DFT results

Within LAK on r2SCAN geometries, an O atom (bonded to 2 In, 1 Ga and 1 Zn; 3.68 Å from the defect) at an O vacancy (charge 0; the missing O was bonded to 1 In and 2 Ga; nearest metals In at 1.6 Å, Ga at 1.8 Å, Ga at 2.1 Å, In at 2.9 Å and In at 3.6 Å) in amorphous InGaZnO_x (In/Ga/Zn molar ratio 2/3/1) (remark: such values missed their lab check; a learned potential made the glass) is found to have a nuclear quadrupole coupling constant C_Q of ¹⁷O of 3.20 MHz. Within HSE06 on r2SCAN geometries, an O atom (neighbours In at 2.03 Å (which has 4 O), Ga at 2.12 Å (4 O), In at 2.15 Å (6 O), In at 2.28 Å (5 O); 2.33 Å from the defect) at an O vacancy holding one H (charge +1; as H on metal; the missing O was bonded to 1 In, 1 Ga and 1 Zn; nearest metals Ga at 1.8 Å, Zn at 1.9 Å, In at 2.3 Å, Ga at 3.2 Å and Ga at 3.5 Å) in amorphous InGaZnO_x (In/Ga/Zn molar ratio 3/2/1) (remark: such values missed their lab check; a learned potential made the glass) is found to have a nuclear quadrupole coupling constant C_Q of ¹⁷O of -2.21 MHz and an asymmetry parameter η of the electric field gradient tensor of 0.77. An O atom (bonded to 1 In and 2 Ga; 3.18 Å from the defect) at interstitial H (charge +1; as a hydroxyl; nearest metals Ga at 2.5 Å, Ga at 2.6 Å, Ga at 2.6 Å, Ga at 3.1 Å and Ga at 3.2 Å) in amorphous In-Ga-Zn oxide (In:Ga:Zn = 1:4:1) was studied in LAK on r2SCAN geometries (remark: such values missed their lab check; a learned potential made the glass), where its nuclear quadrupole coupling constant C_Q of ¹⁷O equals 3.86 MHz.